{"compound": "bare Mo(110) surface", "system": "surface Mo atom (bonded to 10 Mo, and to C and O of the adsorbate; level with the adsorbate-free surface's top heavy atom; one of 3 alike) beside the adsorbed product of the step CoCp(CO)2 → Co(C5H5)(CO)* + CO*, θ = 0.89 nm⁻²", "method": "RPBE ΔSCF on r2SCAN+rVV10 geometries", "remark": "its lab check passed, but had no case like this; the product may have lower forms", "core-level Mo 3d5/2 binding energy (from the Fermi level, calibrated to one measured line) [eV]": 227.83, "core-level Mo 3d5/2 binding-energy shift (relative to the substrate's own line) [eV]": -0.06}